First-principles data

r²SCAN gives Y3RhPt2In2Ge (Amm2) an electrons per atom (filled shells, Ge 4p) of 2.9 and a band centre from the Fermi level (filled shells, Ge 4p) of -3.14 eV. r²SCAN gives Sr2Ir2ZnGa (Ibam) an electrons per atom (filled shells, Ga 4p) of 2.2 and a band centre from the Fermi level (filled shells, Ga 4p) of -3.57 eV. r²SCAN predicts that Au2F5 (P-1) has an electrons per atom (filled shells, Au 5d) of 8.9, a band centre from the valence band top (filled shells, Au 5d) of -3.03 eV, an electrons per atom (filled shells, F 2p) of 5.6 and a band centre from the valence band top (filled shells, F 2p) of -4.21 eV. r²SCAN predicts that Y3Mg3IrCuAg (P-6) has an electrons per atom (filled shells, Ag 4d) of 9.8 and a band centre from the Fermi level (filled shells, Ag 4d) of -5.35 eV. r²SCAN+U gives SrLaCrSnO6 (Pc) an electrons per atom (filled shells, Sn 5s) of 0.6, a band centre from the valence band top (filled shells, Sn 5s) of -7.39 eV, an electrons per atom (filled shells, Sn 5p) of 0.9, a band centre from the valence band top (filled shells, Sn 5p) of -4.79 eV, an electrons per atom (filled shells, O 2p) of 5.0 and a band centre from the valence band top (filled shells, O 2p) of -2.86 eV. r²SCAN predicts that La4ZnC (C2/c) has an electrons per atom (filled shells, La 5d) of 2.2, a band centre from the Fermi level (filled shells, La 5d) of -1.33 eV, an electrons per atom (filled shells, La 4f) of 0.1, a band centre from the Fermi level (filled shells, La 4f) of -1.21 eV, an electrons per atom (filled shells, Zn 3d) of 9.9 and a band centre from the Fermi level (filled shells, Zn 3d) of -7.09 eV. r²SCAN gives La2Ni5Zn2 (R-3m) an electrons per atom (filled shells, Zn 3d) of 9.9 and a band centre from the Fermi level (filled shells, Zn 3d) of -7.49 eV. r²SCAN predicts that Zn2Ga3 (C2/m) has an electrons per atom (filled shells, Zn 3d) of 10, a band centre from the Fermi level (filled shells, Zn 3d) of -7.90 eV, an electrons per atom (filled shells, Ga 4s) of 1.3, a band centre from the Fermi level (filled shells, Ga 4s) of -5.86 eV, an electrons per atom (filled shells, Ga 4p) of 2.3 and a band centre from the Fermi level (filled shells, Ga 4p) of -4.45 eV. r²SCAN predicts that Sc8AgGa2 (C2/m) has an electrons per atom (filled shells, Ga 4p) of 2.9 and a band centre from the Fermi level (filled shells, Ga 4p) of -2.03 eV. r²SCAN+rVV10 gives Rb3Np2ZrS6 (C2/m) an electrons per atom (filled shells, S 3p) of 4.8 and a band centre from the Fermi level (filled shells, S 3p) of -4.03 eV. r²SCAN predicts that Ba2AgIn3Al4 (P-4m2) has an electrons per atom (filled shells, In 5p) of 2.5, a band centre from the Fermi level (filled shells, In 5p) of -2.73 eV, an electrons per atom (filled shells, Al 3p) of 2.3 and a band centre from the Fermi level (filled shells, Al 3p) of -2.70 eV. r²SCAN gives uklonskovite (NaMg(SO4)F·2H2O) an electrons per atom (filled shells, H 1s) of 0.4, a band centre from the valence band top (filled shells, H 1s) of -7.09 eV, an electrons per atom (filled shells, S 3p) of 1.2, a band centre from the valence band top (filled shells, S 3p) of -5.87 eV, an electrons per atom (filled shells, O 2p) of 5.0 and a band centre from the valence band top (filled shells, O 2p) of -3.12 eV. r²SCAN gives Ca8In2Al (Immm) an electrons per atom (filled shells, In 5s) of 1.6, a band centre from the Fermi level (filled shells, In 5s) of -5.24 eV, an electrons per atom (filled shells, In 5p) of 4.0, a band centre from the Fermi level (filled shells, In 5p) of -1.18 eV, an electrons per atom (filled shells, Al 3p) of 3.8 and a band centre from the Fermi level (filled shells, Al 3p) of -1.21 eV. r²SCAN gives CeGa2H2 (P6/mmm) an electrons per atom (filled shells, Ce 5d) of 2.1, a band centre from the Fermi level (filled shells, Ce 5d) of -4.01 eV, an electrons per atom (filled shells, Ce 4f) of 1.3, a band centre from the Fermi level (filled shells, Ce 4f) of -0.37 eV, an electrons per atom (filled shells, Ga 4s) of 0.9 and a band centre from the Fermi level (filled shells, Ga 4s) of -7.61 eV. r²SCAN+rVV10 gives PdIrBr6 (C2/m) an electrons per atom (filled shells, Pd 4d) of 8.9, a band centre from the Fermi level (filled shells, Pd 4d) of -2.23 eV, an electrons per atom (filled shells, Ir 5d) of 7.4, a band centre from the Fermi level (filled shells, Ir 5d) of -2.80 eV, an electrons per atom (filled shells, Br 4p) of 5.2 and a band centre from the Fermi level (filled shells, Br 4p) of -2.81 eV. r²SCAN+rVV10 predicts that Rb4NaPa3Te8 (R-3m) has an electrons per atom (filled shells, Rb 4p) of 6.0, a band centre from the valence band top (filled shells, Rb 4p) of -12.35 eV, an electrons per atom (filled shells, Pa 6d) of 2.4, an electrons per atom (filled shells, Pa 5f) of 1.9, a band centre from the valence band top (filled shells, Pa 5f) of -0.85 eV and an electrons per atom (filled shells, Te 5s) of 1.7. r²SCAN predicts that Sr2NiIrAl4 (Amm2) has an electrons per atom (filled shells, Ni 3d) of 9.0, a band centre from the Fermi level (filled shells, Ni 3d) of -1.93 eV, an electrons per atom (filled shells, Ir 5d) of 8.4, a band centre from the Fermi level (filled shells, Ir 5d) of -2.82 eV, an electrons per atom (filled shells, Al 3p) of 2.5 and a band centre from the Fermi level (filled shells, Al 3p) of -2.78 eV. r²SCAN+rVV10 gives C26H22Ag2F14O4S2 (P-1) an electrons per atom (filled shells, O 2p) of 4.7, a band centre from the valence band top (filled shells, O 2p) of -4.12 eV, an electrons per atom (filled shells, S 3p) of 4.0, a band centre from the valence band top (filled shells, S 3p) of -3.73 eV, an electrons per atom (filled shells, F 2p) of 5.0 and a band centre from the valence band top (filled shells, F 2p) of -6.89 eV. r²SCAN gives Rb2Mo(IO3)6 (R-3) an electrons per atom (filled shells, O 2p) of 4.8 and a band centre from the valence band top (filled shells, O 2p) of -4.02 eV. r²SCAN gives CaIrGa3Al (Pmma) an electrons per atom (filled shells, Ir 5d) of 8.2, a band centre from the Fermi level (filled shells, Ir 5d) of -3.31 eV, an electrons per atom (filled shells, Ga 4s) of 1.2, a band centre from the Fermi level (filled shells, Ga 4s) of -6.36 eV, an electrons per atom (filled shells, Ga 4p) of 2.3 and a band centre from the Fermi level (filled shells, Ga 4p) of -3.13 eV. r²SCAN gives La2MgZn4In3 (P-4m2) an electrons per atom (filled shells, La 5d) of 2.4, a band centre from the Fermi level (filled shells, La 5d) of -1.79 eV, an electrons per atom (filled shells, La 4f) of 0.1, a band centre from the Fermi level (filled shells, La 4f) of -1.29 eV, an electrons per atom (filled shells, Zn 3d) of 10 and a band centre from the Fermi level (filled shells, Zn 3d) of -7.44 eV. r²SCAN predicts that ZrRhBi (F-43m) has an electrons per atom (filled shells, Bi 6p) of 3.6 and a band centre from the valence band top (filled shells, Bi 6p) of -3.19 eV. r²SCAN predicts that La2Pt4GeAs3 (P-4m2) has an electrons per atom (filled shells, La 5d) of 2.1, a band centre from the Fermi level (filled shells, La 5d) of -2.96 eV, an electrons per atom (filled shells, La 4f) of 0.2, a band centre from the Fermi level (filled shells, La 4f) of -1.99 eV, an electrons per atom (filled shells, Pt 5d) of 8.8 and a band centre from the Fermi level (filled shells, Pt 5d) of -3.82 eV. r²SCAN gives Sn2TaNbSe4 (P-6m2) an electrons per atom (filled shells, Sn 5s) of 1.8, a band centre from the Fermi level (filled shells, Sn 5s) of -6.55 eV, an electrons per atom (filled shells, Sn 5p) of 2.1, a band centre from the Fermi level (filled shells, Sn 5p) of -3.14 eV, an electrons per atom (filled shells, Ta 5d) of 4.0 and a band centre from the Fermi level (filled shells, Ta 5d) of -2.86 eV. r²SCAN predicts that Rh4Zn3Sn (P4/mmm) has an electrons per atom (filled shells, Rh 4d) of 8.7, a band centre from the Fermi level (filled shells, Rh 4d) of -2.27 eV, an electrons per atom (filled shells, Zn 3d) of 10, a band centre from the Fermi level (filled shells, Zn 3d) of -6.97 eV, an electrons per atom (filled shells, Sn 5s) of 1.3 and a band centre from the Fermi level (filled shells, Sn 5s) of -8.62 eV. r²SCAN+rVV10 gives Tl2MgSnCl6 (P21/c) an electrons per atom (filled shells, Cl 3p) of 5.5 and a band centre from the valence band top (filled shells, Cl 3p) of -2.45 eV. r²SCAN predicts that Hf2ZrN2 (R-3m) has an electrons per atom (filled shells, Hf 5d) of 2.7, a band centre from the Fermi level (filled shells, Hf 5d) of -2.29 eV, an electrons per atom (filled shells, Zr 4d) of 2.5, a band centre from the Fermi level (filled shells, Zr 4d) of -4.21 eV, an electrons per atom (filled shells, N 2p) of 4.1 and a band centre from the Fermi level (filled shells, N 2p) of -5.30 eV. r²SCAN+rVV10 predicts that AgInHfTe3 (Cmcm) has an electrons per atom (filled shells, Ag 4d) of 9.8, a band centre from the valence band top (filled shells, Ag 4d) of -5.07 eV, an electrons per atom (filled shells, In 5s) of 1.9, a band centre from the valence band top (filled shells, In 5s) of -3.96 eV, an electrons per atom (filled shells, In 5p) of 1.2 and an electrons per atom (filled shells, Hf 5d) of 2.8. r²SCAN predicts that Ca2Ir3Sn (R-3m) has an electrons per atom (filled shells, Ir 5d) of 8.3, a band centre from the Fermi level (filled shells, Ir 5d) of -2.34 eV, an electrons per atom (filled shells, Sn 5s) of 1.4, a band centre from the Fermi level (filled shells, Sn 5s) of -8.43 eV, an electrons per atom (filled shells, Sn 5p) of 3.0 and a band centre from the Fermi level (filled shells, Sn 5p) of -3.82 eV. r²SCAN predicts that Ni2FeGe (P4/mmm) has an electrons per atom (filled shells, Ge 4p) of 3.2 and a band centre from the Fermi level (filled shells, Ge 4p) of -4.82 eV. r²SCAN gives CaCoRhB2 (I-4m2) an electrons per atom (filled shells, Co 3d) of 7.9, a band centre from the Fermi level (filled shells, Co 3d) of -2.04 eV, an electrons per atom (filled shells, Rh 4d) of 8.2, a band centre from the Fermi level (filled shells, Rh 4d) of -4.13 eV, an electrons per atom (filled shells, B 2p) of 2.6 and a band centre from the Fermi level (filled shells, B 2p) of -3.64 eV. r²SCAN+rVV10 gives Na6SrCl8 (Fm-3m) an electrons per atom (filled shells, Cl 3p) of 5.8 and a band centre from the valence band top (filled shells, Cl 3p) of -0.80 eV.